First-principles data

Task: estimate the DD-r2SCANH with spin-orbit coupling result for BaCdOS [P6$_3$mc, No. 186].
Answer: theoretical VBM–CBM gap 3.81 eV

Task: estimate the r²SCAN result for EuIr$_2$P (europium iridium phosphide) [R$\bar{3}$m, No. 166].
Answer: theoretical VBM–CBM gap 0.00 eV

Task: estimate the HSE result for NbCoSn half-Heusler.
Answer: theoretical VBM–CBM gap 1.44 eV

Q: What does HSEsol give for KCaBi [P4/nmm]?
A: The theoretical VBM–CBM gap is 1.44 eV.

Task: estimate the GW (G0W0@r2SCAN) result for SrMg$_2$FeH$_8$ (strontium magnesium iron hydride) [P$\bar{3}$m1, No. 164] (start: r²SCAN).
Answer: theoretical VBM–CBM gap 3.25 eV

Task: estimate the HSE result for Lu$_2$GaAlO$_6$ (lutetium gallium aluminum oxide) [P2$_1$/c, No. 14].
Answer: theoretical VBM–CBM gap 6.70 eV

Q: What does r²SCAN give for GdAu2 [Pnma]?
A: The theoretical VBM–CBM gap is 0.00 eV.

Task: estimate the GGA-PBE result for Mg$_3$Nb$_2$O$_8$ (magnesium niobium oxide) [R$\bar{3}$m, No. 166].
Answer: theoretical VBM–CBM gap 4.46 eV

Q: What does HSE give for KAgHgI$_4$ (potassium silver mercury iodide) [I$\bar{4}$, No. 82]?
A: The theoretical VBM–CBM gap is 2.71 eV.

Q: What does GGA-PBE give for BaCo2Ru2B4 [P-4]?
A: The theoretical VBM–CBM gap is 0.00 eV.

Task: estimate the HSE result for MgZrF$_6$ (magnesium hexafluorozirconate) [Imma, No. 74].
Answer: theoretical VBM–CBM gap 7.10 eV

Task: estimate the HSE result for CsNaAg$_2$Te$_2$ (cesium sodium silver telluride) [P$\bar{6}$m2, No. 187].
Answer: theoretical VBM–CBM gap 1.07 eV

Q: What does HSE give for KCdAs (potassium cadmium arsenide) [P4/nmm, No. 129]?
A: The theoretical VBM–CBM gap is 0.89 eV.

Q: What does HSE give for Mg$_4$AlSbTe$_4$ [R3m, No. 160]?
A: The theoretical VBM–CBM gap is 2.10 eV.

Q: What does HSE give for Cs4SrCdSe4 [I222]?
A: The theoretical VBM–CBM gap is 2.97 eV.

Task: estimate the GGA-PBE result for intermetallic Lu$_2$Fe$_{15}$Al$_2$ [R$\bar{3}$m, No. 166].
Answer: theoretical VBM–CBM gap 0.00 eV

Task: estimate the HSE result for BaMg$_4$GeAs$_2$ [P4/mmm, No. 123].
Answer: theoretical VBM–CBM gap 0.87 eV

Task: estimate the HSE result for Cs4SbCl [P4/mmm].
Answer: theoretical VBM–CBM gap 0.62 eV

Q: What does GGA-PBE give for Mo$_2$Re$_2$C$_3$ (molybdenum rhenium carbide) [P6$_3$/mmc, No. 194]?
A: The theoretical VBM–CBM gap is 0.00 eV.

Q: What does r²SCAN give for Na$_2$Ni$_3$Fe$_2$O$_{10}$ (sodium nickel iron oxide) [C2, No. 5]?
A: The theoretical VBM–CBM gap is 0.48 eV.

Task: estimate the r²SCAN result for Be$_4$(BO$_4$)(PO$_4$) [I$\bar{4}$, No. 82].
Answer: theoretical VBM–CBM gap 6.92 eV

Task: estimate the r²SCAN result for Be2AlB2 [I4/mmm].
Answer: theoretical VBM–CBM gap 0.00 eV

Task: estimate the HSE result for ordered Ga$_2$Se$_{2.5}$S$_{0.5}$ [P1, No. 1].
Answer: theoretical VBM–CBM gap 2.18 eV

Q: What does DD-r2SCANH with spin-orbit coupling give for rhombohedral TlSrI3 [No. 161]?
A: The theoretical VBM–CBM gap is 4.71 eV.